Calculated properties

According to HISS, H_i in a-In-Sn-Zn-O (In:Sn:Zn = 4:1:1) (remark: a learned potential made the glass; not checked against measurements; leaves out levels buried in the valence band; some of its traps are shallow in r2SCAN, and may ionise in a larger cell) has a standard deviation of the occupied single-particle (Kohn-Sham) defect level across sites, hydroxyl beside two trapped electrons, q = -1 of 0.57 eV.
According to HISS, hydrogen interstitial (H_i) in amorphous In-Y oxide with In:Y = 5:1 (remark: a learned potential made the glass; not checked against measurements; leaves out levels buried in the valence band; some of its traps are shallow in r2SCAN, and may ionise in a larger cell) has a standard deviation of the occupied single-particle (Kohn-Sham) defect level across sites, hydroxyl beside two trapped electrons, q = -1 of 0.38 eV.
At the HISS level, interstitial H in amorphous In-Ga-Sn oxide (In:Ga:Sn = 1:1:1) (remark: a learned potential made the glass; not checked against measurements; leaves out levels buried in the valence band; some of its traps are shallow in r2SCAN, and may ionise in a larger cell) shows a standard deviation of the occupied single-particle (Kohn-Sham) defect level across sites, hydroxyl beside two trapped electrons, q = -1 of 0.54 eV.
At the r²SCAN level, a substitutional H on an O site in amorphous gallium zinc oxide (Ga/Zn = 5/1) (remark: a learned potential made the glass; not checked against measurements; leaves out levels buried in the valence band) shows a scatter (standard deviation) over sites of the occupied Kohn-Sham defect level, q = -1 of 0.22 eV.